{"formula": "La4Ni3Sb8", "sg": "P-4m2", "case": "neutral nickel monovacancy (VNi) (site 2 of 3), 30-atom supercell, elemental reference states", "xc": "SevenNet-l3i5 (machine-learned potential)", "ΔEf [eV]": 0.4}